Within HSE06, a regular Si-Si bond with added 2 H near the interface of SiO2 on relaxed Si0.25Ge0.75(001) (0.7 Å into the Si0.25Ge0.75 from interface 2) (remark: one site in one model; shallow levels aren't counted) is found to have a q (E_VBM ≤ E_F ≤ E_CBM, Si₀.₂₅Ge₀.₇₅) of 0.00 e.